Calculated properties

| Crystal | Symmetry | Functional | Magnetic moment per atom [μB per atom] |
|---|---|---|---|
| Be2B3 | I-4 | DFT (PBE) | 0.00 |
| Pd6Si2P | P-62m, hexagonal | DFT (r2SCAN) | 0.00 |